Calculated properties

Calculations on In2TeS2 in Cc, no. 9 with derived from HSE06, and from the study of self-trapping (r2SCAN+rVV10, with the carrier's self-interaction removed), with any spin-orbit correction yield a computed bandgap with any SOC correction, minus the depth of the hole polaron level of 0.96 eV. Calculations on CaAsS3 in P2_1/c, no. 14 with derived from HSE06, and from the study of self-trapping (r2SCAN+rVV10, with the carrier's self-interaction removed), with any spin-orbit correction yield a computed bandgap with any SOC correction, minus the depth of the hole polaron level of 2.46 eV. Calculations on double perovskite Ca2InTaO6 with derived from HSE06, and from the study of self-trapping (r2SCAN, with the carrier's self-interaction removed), with any spin-orbit correction yield a computed bandgap with any SOC correction, minus the depth of the hole polaron level of 3.71 eV. Calculations on Ba3Y2O6 in I4/mmm with derived from HSE06, and from the study of self-trapping (r2SCAN, with the carrier's self-interaction removed), with any spin-orbit correction yield a computed bandgap with any SOC correction, minus the depth of the hole polaron level of 2.61 eV. Calculations on (NH4)2TiCl6 in Fm-3m, no. 225 with derived from HSE06, and from the study of self-trapping (r2SCAN+rVV10, with the carrier's self-interaction removed), with any spin-orbit correction yield a computed bandgap with any SOC correction, minus the depth of the hole polaron level of 1.07 eV. With derived from HSE06, and from the study of self-trapping (r2SCAN+rVV10, with the carrier's self-interaction removed), with any spin-orbit correction, we obtain for TeO3 in R-3c, no. 167 a computed bandgap with any SOC correction, minus the depth of the hole polaron level of 1.59 eV. With derived from HSE06, and from the study of self-trapping (r2SCAN, with the carrier's self-interaction removed), with any spin-orbit correction, we obtain for Zr3SnO8 in P-43m, no. 215 a computed bandgap with any SOC correction, minus the depth of the hole polaron level of 3.94 eV. Calculations on DyPaO4 in I41/amd with derived from HSE06, and from the study of self-trapping (r2SCAN, with the carrier's self-interaction removed), with any spin-orbit correction (remark: 4f levels left out) yield a computed bandgap with any SOC correction, minus the depth of the hole polaron level of 3.43 eV. Calculations on LiInSi2O6 in C2/c, no. 15 with derived from HSE06, and from the study of self-trapping (r2SCAN, with the carrier's self-interaction removed), with any spin-orbit correction yield a computed bandgap with any SOC correction, minus the depth of the hole polaron level of 3.30 eV. Calculations on Al2Se2S in Cc, no. 9 with derived from HSE06, and from the study of self-trapping (r2SCAN, with the carrier's self-interaction removed), with any spin-orbit correction yield a computed bandgap with any SOC correction, minus the depth of the hole polaron level of 2.99 eV. Calculations on Bi2TiO5 in Cmc2_1, no. 36 with derived from HSE06, and from the study of self-trapping (r2SCAN, with the carrier's self-interaction removed), with any spin-orbit correction yield a computed bandgap with any SOC correction, minus the depth of the hole polaron level of 2.40 eV. With derived from HSE06, and from the study of self-trapping (r2SCAN+rVV10, with the carrier's self-interaction removed), with any spin-orbit correction, we obtain for olivine-type Mg2SiS4 in Pnma, no. 62 a computed bandgap with any SOC correction, minus the depth of the hole polaron level of 3.29 eV.